cubic ScPtSn intermetallic (space group F-43m, no. 216), (110) facet, t_film = 9.0 Å | PET-OMat-S (machine-learned potential) | surface energy per unit area: 1.10 J/m^2
cubic barium hafnium oxide (Ba6HfO8) (space group Fm-3m, no. 225), neutral missing oxygen atom (6-fold site), supercell size: 30 atoms | DFT (r2SCAN) | mean outward relaxation of the nearest neighbours around the defect: 0.060 Å | maximum atomic displacement in the host lattice: 0.076 Å